formula & case & method & remark & E_ads for reactive adsorption from the gas phase (negative if exothermic) [eV] \\
\hline
H2S adsorbed on the bare (111) facet of Ir & coverage 0.98 per nm², reacted: split into S (on Ir) and 2 × H (on Ir), 2 S-H bonds opened & vdW-DF2 & the same calculation in r2SCAN+rVV10 missed its lab check; other products may be lower & -1.71 \\
Zr(NEtMe)4 adsorbed on Si(100)-(2×1), with one OH and one H on each dimer, and every OH on the same side of the row & coverage 0.42 per nm², reacted: ZrC12H33N4 (with H from the surface, on O) & r2SCAN+rVV10 & not checked against measurements; other products may be lower & -2.51 \\
GeCl4 adsorbed on Ru(0001)-(2×2)-O with 0.25 ML O in hcp hollows & coverage 0.99 per nm², reacted: split into GeCl2 (on O and Ru) and 2 × Cl (on Ru), 2 Ge-Cl bonds opened & rev-vdW-DF2 & not checked against measurements; other products may be lower & -3.16 \\
SiCl4 adsorbed on α-cristobalite SiO2(101) with 4.9 OCH3 per nm² & coverage 0.61 per nm², reacted: split into SiCl3 (on O) and CH3Cl (with CH3 from the surface, unbound), 1 Si-Cl bond opened & r2SCAN+rVV10 & not checked against measurements; other products may be lower & -1.21 \\
HBr adsorbed on hydroxylated monoclinic HfO2(-111), with 2.3 terminal OH and 2.3 bridging OH per nm² & coverage 0.76 per nm², reacted: split into Br (on Hf) and H (on O), 1 Br-H bond opened & RPBE-D3//r2SCAN+rVV10 & not checked against measurements; other products may be lower & -1.63 \\
imidazole adsorbed on Mo(110), with half a layer of O in threefold hollows (2×1) & coverage 0.89 per nm², reacted: split into C3H3N2 (on Mo) and H (on Mo), 1 C-H bond opened & r2SCAN+rVV10 & not checked against measurements; other products may be lower & -2.15 \\
trimethyl(pyrrolidino)silane adsorbed on bare RuO2(110) & coverage 0.85 per nm², reacted: its Si on 1 O, rearranged, and in the adsorbate 1 Si-C bond opened and 1 C-N bond formed & rev-vdW-DF2 & the same calculation in r2SCAN+rVV10 missed its lab check; other products may be lower & -2.60 \\
SiF4/CoSi2(111), clean surface, Si-Co-Si trilayer termination & coverage 0.91 per nm², reacted: split into SiF3 (on Co) and F (on Si), 1 Si-F bond opened & r2SCAN+rVV10 & not checked against measurements; other products may be lower & -0.83 \\
WCl6 adsorbed on the bare (111) facet of Rh & coverage 1.01 per nm², reacted: split into WCl5 (on Rh) and Cl (on Rh), 1 W-Cl bond opened & rev-vdW-DF2 & the same calculation in r2SCAN+rVV10 missed its lab check; other products may be lower & -4.75 \\
HfCp(NMe2)3 adsorbed on bare bixbyite In2O3(111) & coverage 0.56 per nm², reacted: split into HfC11H22N3 (on O) and H (on O), 1 C-H bond opened & RPBE-D3//r2SCAN+rVV10 & not checked against measurements; electrons probably enter the slab's conduction band, so it's sensitive to the cell and method; other products may be lower & -1.78 \\
MoF6 adsorbate on a bare α-Al2O3(0001) slab & coverage 0.73 per nm², reacted: split into MoF4 (on Al and O) and 2 × F (on Al), 2 Mo-F bonds opened & r2SCAN+rVV10 & not checked against measurements; other products may be lower & -4.06 \\
O2 adsorbate on dimerized Si0.5Ge0.5(100), 2×1 reconstruction, every dimer atom carrying exactly one H & coverage 0.82 per nm², reacted: 2 of its O on 1 Si, inserted into a surface bond, and in the surface 1 Si-Si bond opened & r2SCAN+rVV10 & not checked against measurements; one random arrangement of the alloy; other products may be lower & -2.07 \\